Simulation summary

We ran r²SCAN-L on a neutral Se-on-Te antisite defect (site 3 of 5) in Zn$_{8}$Se$_{3}$Te$_{5}$ (Cm, monoclinic) (32 atoms per supercell, pure elements as reference) (remark: doubtful: it includes the strain energy of another functional's geometry) and found that its ΔE$_{f}$ is -0.58 eV.

When the (111) surface of Ni2As (Fm-3m) (15.6 Å film) is calculated with DFT (PBEsol), the vacuum work function is 4.79 eV.